CuInSn (space group P4/nmm), (100) surface, 6.7 Å film
functional: DFT (LDA)
calculated band gap: 0.00 eV